Computed values

Calculations on the reaction MoCp(CO)2(NO)* → Mo(CO)2(NO)* + (Cp)* on Mo(110) precovered with 4.6 H per nm² (1.75 nm² cell) with harmonic transition-state theory on rev-vdW-DF2 (remark: this method missed its lab check on clean surfaces' barriers; DFT didn't follow the whole path; may be too fast, as any rise to the separated fragments isn't counted) yield a log10 of the forward rate constant in s⁻¹ (200 °C) of -15.3, a log10 of the forward rate constant in s⁻¹ (300 °C) of -10.2, a log10 of the forward rate constant in s⁻¹ (400 °C) of -6.6 and a log10 of the reaction probability per collision from the gas (300 °C, if the layer doesn't block it) of 0.0.
Calculations on RuO(OH)* + H* -> RuO* + H2O* on Ru (10-11) with harmonic transition-state theory on rev-vdW-DF2 (remark: this method missed its lab check on barriers; the saddle is only one stage's, and another may be higher; DFT didn't follow the whole path) yield a log10 of the forward rate constant in s⁻¹ (200 °C, per site at unit coverages) of 1.6, a log10 of the forward rate constant in s⁻¹ (300 °C, per site at unit coverages) of 3.7, a log10 of the forward rate constant in s⁻¹ (400 °C, per site at unit coverages) of 5.3 and a log10 of the backward rate constant in s⁻¹ (300 °C, per site at unit coverages) of 11.5.
Calculations on Al–ligand bond cleavage in Al(N(CH3)3)* to give Al* + N(CH3)3* on Rh(111) with harmonic transition-state theory on r2SCAN+rVV10//rev-vdW-DF2 (remark: the same calculation in rev-vdW-DF2 missed its lab check on barriers; the slab's lower magnetic state isn't used) yield a log10 of the forward rate constant in s⁻¹ (200 °C) of 0.7, a log10 of the forward rate constant in s⁻¹ (300 °C) of 2.9, a log10 of the forward rate constant in s⁻¹ (400 °C) of 4.4 and a log10 of the backward rate constant in s⁻¹ (300 °C, per site at unit coverages) of 5.6.
With harmonic transition-state theory on optB88-vdW//rev-vdW-DF2, we obtain for the dissociation of adsorbed CH2CHCCH into adsorbed CHCHCCH and H on Ir(211) (remark: the same calculation in rev-vdW-DF2 missed its lab check on barriers) a log10 of the forward rate constant in s⁻¹ (200 °C) of 6.4, a log10 of the forward rate constant in s⁻¹ (300 °C) of 7.6, a log10 of the forward rate constant in s⁻¹ (400 °C) of 8.4, a log10 of the backward rate constant in s⁻¹ (300 °C, per site at unit coverages) of 5.6 and a log10 of the reaction probability per collision from the gas (300 °C) of 0.0.
Calculations on SiH3(ads) → SiH2(ads) + H(ads) on tetragonal MoSi2(110) (Mo/Si termination) with harmonic transition-state theory on rev-vdW-DF2 (remark: this method missed its lab check on barriers) yield a log10 of the forward rate constant in s⁻¹ (200 °C) of 11.5, a log10 of the forward rate constant in s⁻¹ (300 °C) of 11.8, a log10 of the forward rate constant in s⁻¹ (400 °C) of 12.1 and a log10 of the backward rate constant in s⁻¹ (300 °C, per site at unit coverages) of 8.6.
With harmonic transition-state theory on rev-vdW-DF2, we obtain for the reaction Ru(cyclo[C(CHCH3)CHCHCHCH])* → Ru* + cyclo[C(CHCH3)CHCHCHCH]* on Al-terminated RuAl(100) precovered with 7.4 Al per nm² (1.07 nm² cell) (remark: this method missed its lab check on clean surfaces' barriers; a lower path, on which other bonds change too, may exist; only an estimate, as no saddle converged) a log10 of the forward rate constant in s⁻¹ (200 °C) of -8.5, a log10 of the forward rate constant in s⁻¹ (300 °C) of -4.7 and a log10 of the forward rate constant in s⁻¹ (400 °C) of -2.0.